With r2SCAN+rVV10, we obtain for Au2Sn2Sb (Cc) a states at the Fermi level of 0.39 per eV per atom.

Calculations on MnIrPt6 (C2/m) with r²SCAN yield a states at the Fermi level of 1.05 per eV per atom.

Calculations on AlAu<sub>3</sub>Mn<sub>2</sub> (Cmmm, no. 65) with r²SCAN yield a states at the Fermi level of 0.33 per eV per atom.

With r²SCAN, we obtain for TiP-type ZrAs (P63/mmc) a states at the Fermi level of 0.34 per eV per atom.

With r²SCAN, we obtain for Fe<sub>4</sub>HfP<sub>2</sub> (P4<sub>2</sub>/mnm, no. 136) a states at the Fermi level of 0.56 per eV per atom.

With r²SCAN, we obtain for YNi2In4 (Pnma) a states at the Fermi level of 0.42 per eV per atom.

Calculations on AlInBa<sub>3</sub>Si<sub>2</sub> (Imm2, no. 44) with r²SCAN yield a states at the Fermi level of 0.39 per eV per atom.

Calculations on In<sub>2</sub>Y<sub>13</sub> (P-1, no. 2) with r²SCAN yield a states at the Fermi level of 0.81 per eV per atom.

With r²SCAN, we obtain for AlAuCu<sub>2</sub>Sc<sub>4</sub> (R-3m, no. 166) a states at the Fermi level of 0.62 per eV per atom.

Calculations on Ti2Cu3Al3 (Pmmm) with r²SCAN yield a states at the Fermi level of 0.65 per eV per atom.

With r²SCAN, we obtain for Sc3RhCu (Cmcm) a states at the Fermi level of 0.70 per eV per atom.

With r2SCAN+rVV10, we obtain for Pb<sub>2</sub>TlCl<sub>6</sub> (P4<sub>2</sub>/mnm, no. 136) a states at the Fermi level of 0.23 per eV per atom.

Calculations on CoIr3 (I4/mmm) with r²SCAN yield a states at the Fermi level of 0.73 per eV per atom.

With r²SCAN, we obtain for Sc<sub>8</sub>C<sub>3</sub>OS<sub>4</sub> (R-3m, no. 166) a states at the Fermi level of 0.24 per eV per atom.

With r²SCAN, we obtain for ordered Ta<sub>0.5</sub>Nb<sub>0.5</sub>Co<sub>2</sub> (F-43m, no. 216) a states at the Fermi level of 0.63 per eV per atom.

With r²SCAN, we obtain for Y4Al2P (C2/m) a states at the Fermi level of 0.66 per eV per atom.

With r²SCAN, we obtain for Al<sub>4</sub>Fe<sub>5</sub>Ti (P4/mmm, no. 123) a states at the Fermi level of 0.50 per eV per atom.

With r²SCAN, we obtain for Ra4GdIr3O12 (R-3m) a states at the Fermi level of 0.35 per eV per atom.

Calculations on In<sub>4</sub>PtSr (Pmma, no. 51) with r²SCAN yield a states at the Fermi level of 0.35 per eV per atom.

With r²SCAN, we obtain for TiHf<sub>2</sub>C<sub>2</sub> (Pmmn, no. 59) a states at the Fermi level of 0.39 per eV per atom.

Calculations on Sc12Co6Sb (Im-3) with r²SCAN yield a states at the Fermi level of 0.50 per eV per atom.

Calculations on Sr5Zn2In (I4/mcm) with r²SCAN yield a states at the Fermi level of 0.62 per eV per atom.

With r²SCAN, we obtain for Pd<sub>6</sub>RuNb<sub>2</sub> (C2/m, no. 12) a states at the Fermi level of 0.74 per eV per atom.

With r²SCAN, we obtain for InAgPdSc (F-43m, no. 216) a states at the Fermi level of 0.52 per eV per atom.